Computed values

r2SCAN ΔSCF on r2SCAN+rVV10 geometries run on α-cristobalite SiO₂(101) with a surface Si–CH₃ density of 4.9 nm⁻², O atom (in O2; bonded to O, and to C of the surface) of reacted O2 (turned into CH3O2 (with CH3 from the slab, on Si)), coverage 0.61 per nm² (remark: its lab check passed, but had no case like this; other products may be lower) finished: initial-state part of BE(O 1s) − BE(substrate O 1s) = 2.15 eV
PBEsol run on AlN (aluminum nitride) (P6₃mc, hexagonal), wurtzite structure, under a constant hydrostatic pressure of 4 GPa, in shear on (0001) along [1-100], other stresses relaxed, stress and strain counted from the hydrostatic state finished: true stress in shear at 21% strain = 17.1 GPa, true stress in shear at 24.5% strain = 18.0 GPa, true stress in shear at 28% strain = 18.2 GPa, true stress in shear at 31.5% strain = 17.5 GPa
r2SCAN run on amorphous oxide of In and Zn in the atomic ratio 1:2, O atom (bonded to 3 In and 1 Zn; 3.54 Å from the defect) at an O vacancy (charge 0; the missing O was bonded to 2 In and 3 Zn; nearest metals Zn at 2.0 Å, In at 2.0 Å, Zn at 2.1 Å, In at 2.2 Å and Zn at 2.5 Å) (remark: not checked against measurements; a learned potential made the glass; it may ionize in a larger cell; with the core hole its sign may differ) finished: O 1s binding energy shift in the initial-state approximation, relative to the O mean in the pristine film = -0.01 eV, O 1s binding energy shift in the initial-state approximation, relative to the same atom without the defect = -0.11 eV
rev-vdW-DF2 run on the reaction CO2* → CO* + O* on Rh(111) precovered with 6.0 O per nm², 1.01 nm² cell (remark: this method missed its lab check on clean surfaces' barriers; the barrier may be too high, as the path starts above the reactants' lowest state) finished: energy barrier for the surface reaction from the adsorbed initial state = 1.33 eV, reverse activation barrier from the separately adsorbed products = 1.41 eV, TS energy vs. gas-phase reactant = 1.04 eV, ΔΔE_TS (covered − clean, each vs. gas phase) = 0.73 eV
PBEsol ΔSCF on r2SCAN+rVV10 geometries run on amorphous HfO2 with 6.7 OH per nm², F atom (bonded to C, and to Hf of the surface) of intact adsorbed CHF3, coverage 0.84 per nm² (remark: not checked against measurements; one small patch, and a learned potential made the glass) finished: F 1s core-electron binding energy shift (ΔCEBE) relative to F bound to C in an isolated CHF₃ molecule = -1.56 eV
transition-state theory on rev-vdW-DF2//r2SCAN+rVV10 run on bare TiN(100), RuO4 adsorbed on a full inhibitor layer of benzotriazole (bound by benzotriazole → C6H4N3* + ½ H2; 5.0 per nm²), less one molecule per cell,, 1.78 nm² cell (remark: not checked against measurements; it binds more strongly between the inhibitors; the adsorbed precursor is ionized, so this holds only at about one per cell; with estimated vibrations) finished: Ea(molecular desorption, 250 °C) in the Arrhenius rate law = 0.41 eV, decadic logarithm of the molecular desorption rate constant in s⁻¹ at 150 °C = 10.5, decadic logarithm of the molecular desorption rate constant in s⁻¹ at 250 °C = 11.4, decadic logarithm of the molecular desorption rate constant in s⁻¹ at 350 °C = 12.0
G₀W₀@r2SCAN + r2SCAN relaxation energies run on 4H-silicon carbide (P6₃mc, hexagonal), germanium at the carbon position, on the 2b site with 4 Si neighbours at a mean 1.88 Å (remark: the host's gap may be too narrow; not converged with the cell's size; not checked against measurements) finished: donor level (0/+) above Ev = 0.47 eV
B2GP-PLYP-D3(BJ)//ωB97X-D3(BJ) run on the gas-phase ion-pair formation e⁻ + Ru(CO)2(CNMe) → Ru(CO)2⁺ + CNMe⁻ (as loosely held pieces) + e⁻, CNMe: methyl isocyanide (remark: not checked against measurements) finished: thermochemical threshold at 0 K = 10.01 eV
HSE06 (partly with r2SCAN force constants) + T-matrix and Boltzmann transport run on monoclinic gallium oxide, phosphorus at the gallium position, tetrahedral Ga site, charge +2, no free-carrier scattering, 1e20 defects/cm³, axes b < c < a (remark: the same calculation in r2SCAN missed its lab check on dopants that give free carriers; the defect's scattering is probably a little low) finished: κph (∥ a, 300 K) = 10.4 W/m·K, κph (∥ b, T = 300 K) = 16.2 W/m·K, phonon thermal conductivity normal to the (001) plane at 300 K = 14.3 W/m·K
HISS run on missing O atom near the interface of SiO₂ with 4H-SiC(1-100), 5.5 Å into the amorphous SiO2 from interface 2, at a site bonded to 2 Si (remark: one site in one model; the same calculation in HSE06 missed its lab check) finished: disproportionation energy U_eff for 2 D^q → D^(q+1) + D^(q−1), q = +1 = -1.22 eV
rev-vdW-DF2 run on reaction Ru(chd)(CO)* → Ru(CO)* + chd* on Ru(0001), chd: 1,3-cyclohexadiene (remark: close to its periodic image, so may depend on the cell's size; DFT didn't follow the whole path) finished: transition-state Ru–C bond length for the bond being broken = 2.84 Å, absolute value of the transition-state imaginary frequency, frozen slab = 73 cm⁻¹, net adsorbate charge at the transition state from Bader analysis = -0.83 e, zero-point energy contribution to the forward activation barrier = -0.01 eV
r2SCAN-D4/SMD//B3LYP-D4 run on hydrolytic cleavage of the indium–antimony bond of the InSb model compound In(OH)₂(H₂O)-SbH₂ by H2O in an aqueous medium, 3 further explicit waters, in pure water, hydrolysis (remark: this method missed its lab check; the metal has fewer neighbors than in many solids, so may react far more easily than its film; the metal may hold too few waters; ωB97M-V's barriers on metals are below measured ones) finished: Gibbs free energy of activation ΔG‡ at 25 °C for the greatest climb from the reactants or any previously reached minimum = 123.4 kJ/mol, per-bond log10 TST rate (rate in s⁻¹) in water alone at T = 25 °C = -8.8